Calculated properties

[HISS] Nb3AlN2 [P6_3/mmc], -2% biaxial strain in the (0001) plane: density of states within about 0.4 eV of the Fermi level = 0.482 states/eV per atom, energy relative to the unstrained cell = 6.105 meV/atom, mean in-plane stress, positive in tension = 0.784 GPa
[PBEsol] Ti2FeIr2CuGa2 [I-4]: density of states within about 0.4 eV of the Fermi level = 0.399 states/eV per atom, energy relative to the P-4m2 order with 100% unlike pairs = 20.88 meV/atom